compound & case & functional & remark & ΔE of ligand uptake [eV] \\
\hline
(111)-oriented BaF$_2$ surface & reaction Ba(CH3)* + F* + CH4(g) → Ba(CH3)2* + HF(g) at a top Ba atom (originally bonded to 7 F), simulation cell with a 1.48 nm² cross-section parallel to the surface & ωB97M-V//r²SCAN+rVV10 & not checked against measurements & 3.11 \\
fluorinated monoclinic HfO2(-111), with 18.3 F per nm² & reaction Hf(acnac)2* + F* + Hacnac(g) → Hf(acnac)3* + HF(g) (acnac = 4-iminopent-2-en-2-olate) at a top Hf atom (originally bonded to 6 F; already out on the surface, 6.3 Å from its lattice site), in a rebuilt form of the surface, 1.31 nm² cell & rev-vdW-DF2//r²SCAN+rVV10 & not checked against measurements; crowded by its periodic images; includes a rearrangement of the surface; the surface has many rebuilt forms, and lower ones may exist; the surface is metastable, as it has a lower form & 0.59 \\
6-fold site of α-AlF$_3$(01-12) & reaction Al* + F* + SiI4(g) → AlI* + SiFI3(g) at a top Al atom (originally bonded to 6 F), simulation cell with a 1.92 nm² cross-section parallel to the surface & ωB97M-V//r²SCAN+rVV10 & not checked against measurements & -0.12 \\
fluorinated bixbyite In$_2$O$_3$(111) with 3.4 F/nm² & reaction In(OCH3)* + F* + Si(CH3)3(OCH3)(g) → In(OCH3)2* + SiF(CH3)3(g) at a top In atom (originally bonded to 3 O and 3 F), simulation cell with a 1.78 nm² cross-section parallel to the surface & ωB97M-V//r²SCAN+rVV10 & not checked against measurements & -0.41 \\